First-principles data

According to r²SCAN+D4, AlBi2Te2Br5 (P-1) has a weight loss as bromine in the first decomposition step of 14.5 %.
At the r²SCAN+D4 level, AlSc2Te2Br5 (C2/m) shows a weight loss as bromine in the first decomposition step of 5.2 %.
At the r²SCAN+rVV10 level, Hf2TeBr6 (P-1) shows a weight loss as bromine in the first decomposition step of 4.1 %.
At the r²SCAN+rVV10 level, Ca4BiBr5 (calcium bismuth bromide) (C2/m) shows a weight loss as bromine in the first decomposition step of 52.0 %.